Computed values

fluorinated monoclinic ZrO2(-111), with 18.0 F per nm², reaction Zr* + 4 F* + Zn(C2H5)2(g) → Zr vacancy + ZrF3(C2H5)(g) + ZnF(C2H5)(g) at a top Zr atom (originally bonded to 6 F; already out on the surface, 6.4 Å from its lattice site), in a rebuilt form of the surface, 1.33 nm² cell by r2SCAN+rVV10 (remark: this method missed its lab check on which materials etch; the surface has many rebuilt forms, and lower ones may exist; the surface is metastable, as it has a lower form) => net reaction energy per atom removed 3.65 eV
cleavage of CH3CH2OH* into CH3CHOH* and H* on the (0001) face of ruthenium predosed with 3.1 Me-amd per square nanometre, 1.59 nm² cell, Me-amd: N,N'-dimethylacetamidinate by optB88-vdW//rev-vdW-DF2 (remark: the same calculation in rev-vdW-DF2 missed its lab check on clean surfaces' barriers; it binds differently on the clean surface; the clean surface's cell may differ in width) => ΔEa,app (covered − clean), with gas-phase reference states 0.77 eV
amorphous In-Ga-Zn oxide (In:Ga:Zn = 1:1:2), H atom (neighbours Ga at 1.65 Å (which has 3 O), Zn at 1.87 Å (3 O); nearest O at 2.81 and 2.92 Å) at an O vacancy holding one H (charge +1; as H on metal; the missing O was bonded to 1 Ga and 2 Zn; nearest metals Ga at 1.9 Å, Zn at 1.9 Å, Zn at 2.5 Å, Ga at 3.3 Å and Zn at 3.4 Å) by HSE06 on r2SCAN geometries (remark: such values missed their lab check, which had only other elements; a learned potential made the glass) => ²H quadrupole coupling constant C_Q 0.066 MHz, quadrupolar asymmetry 0.23
cobalt [P63/mmc], step edge parallel to [-12-10] (vicinal tilt toward (0001)) between (10-11) terraces, vicinal surface: (10-12), unreconstructed, step height: one layer, terrace width: 5.5 Å, terrace termination: short d12, edge termination: lowest PBEsol energy, min. CN: 7 (Co), reported site: Co with CN 7, r_cut = 2.92 Å by GGA-PBEsol => outward displacement from the bulk position normal to the vicinal surface -0.10 Å, average change from bulk in the lengths of bonds to neighboring atoms -2.0 %, centre of the occupied d band (εd − EF) -2.04 eV, magnetic moment on the atom 1.83 μ_B